Calculated properties

## model Cu native oxide (Cu$_{2}$O(100), [μ-OH] = 5.6 nm⁻²) vs. a-TiO$_{2}$ ([OH] = 4.1 nm⁻²), initial uptake of TiCl4 with no inhibitor, precursor pressure of 10 Pa
transition-state theory on rev-vdW-DF2//r2SCAN+rVV10 (no better than guessing on published processes) results
remark: this method missed its lab check on sticking probabilities; first steps on ideal surfaces, not a film's selectivity; one patch of a glass that a learned potential made; the limits are for a further step that takes 1 s or no time; this approach missed its lab check on selectivity; uptake on TiO2 may be too high
lower limit of log10 of the uptake rate on oxidised Cu over that on TiO$_{2}$ at 350 °C: -1.1
upper estimate of the log10 relative uptake rate, surface-oxidized Cu versus TiO$_{2}$, at 350 °C: 0.0